Simulation summary

We ran r2SCAN on Ba4Sb2O (space group Pnma) and found that its formation energy is -1.74 eV/atom. We ran r2SCAN on Si2BC2P (space group No. 36) and found that its formation energy is -0.17 eV/atom. We ran r2SCAN on Ga3Ni5Ba (space group No. 187) and found that its formation energy is -0.31 eV/atom. When filled skutterudite Fe4UP12 is calculated with r2SCAN, the formation energy is -0.55 eV/atom. We ran r2SCAN+rVV10 on Pr3CsCTe3 (space group No. 176) and found that its formation energy is -1.26 eV/atom. We ran r2SCAN on V13S27 (space group P-1) and found that its formation energy is -0.99 eV/atom. When Re2Ti (space group No. 139) is calculated with r2SCAN, the formation energy is -0.40 eV/atom. We ran r2SCAN on Mo2Ti2N5 (space group No. 12) (non-spin-polarized) and found that its formation energy is -1.12 eV/atom.